First-principles data

At the r2SCAN+rVV10 level, the band of the O-H stretch of hydrogen-bonded OH bonded to Si (the lower in wavenumber of 2 such; one mode per cell) at the reacting site after the step Si-O-H* + HfCl4 → Si-O-HfCl3* + HCl (earlier: SiCl4 binds at O-H and loses Cl as HCl, then H2O replaces the grafted group's Cl with OH, releasing HCl (three times)) on low-cristobalite SiO₂(101) (single-silanol coverage: 4.9 nm⁻²) (1.6 nm² cell) (remark: such values missed their lab check in r2SCAN+rVV10; the product may have lower forms; rough for a hydrogen-bonded group) shows an anharmonic wavenumber estimated from a Morse potential of 3119 cm-1.